According to GGA-PBE, the rhombohedral TaVC$_2$ (11-20) surface (R-3m, #166) (9.2 Å thick) has a mean distance to the nearest neighbour of 2.085 Å, a distance between the film's outermost nuclei of 7.758 Å and a shortest distance between two atoms of 1.955 Å. At the GGA-PBEsol level, a (0001)-oriented slab of MgTiO$_3$ (magnesium metatitanate) (thickness ≈ 9 Å, Ge substituted for the outermost Mg) shows a mean distance to the nearest neighbour of 1.901 Å, a height between the outermost atoms of 8.659 Å and a distance from a replaced site to the nearest atom of the rest of the film of 1.958 Å. At the GGA-PBE level, the trigonal PbSi$_2$Ge$_3$ (11-20) surface (P3m1, #156) (4.1 Å thick) shows a mean distance to the nearest neighbour of 2.467 Å, a distance between the film's outermost nuclei of 3.209 Å and a shortest distance between two atoms of 2.369 Å. According to GGA-PBEsol, the monoclinic ordered TiSi$_{0.5}$Ge$_{1.5}$ (001) surface (P2/c, #13) (8.7 Å thick) has a mean distance to the nearest neighbour of 2.561 Å, a distance between the film's outermost nuclei of 6.906 Å and a shortest distance between two atoms of 2.437 Å.